Computed values

## HfW [Fd-3m]
HSE06 results
average DOS within approximately ±0.2 eV of the Fermi level: 0.799 states/eV per atom
mean Fermi velocity ⟨v_F⟩: 6.492 10⁵ m/s

## ordered Hf1.5Ti0.5CN [Pmm2], using the Hf3ZrC2N2 cell parameters
PBEsol results
average DOS within approximately ±0.2 eV of the Fermi level: 0.237 states/eV per atom

## AuInSn [P63mc]
r2SCAN+rVV10 results
average DOS within approximately ±0.2 eV of the Fermi level: 0.427 states/eV per atom

## LaZrGe [P4/nmm]
PBEsol results
average DOS within approximately ±0.2 eV of the Fermi level: 1.348 states/eV per atom
elastic modulus C11: 98.96 GPa
elastic modulus C12: 60.53 GPa
elastic modulus C13: 48.87 GPa
elastic modulus C33: 97.53 GPa
elastic modulus C44: -4.93 GPa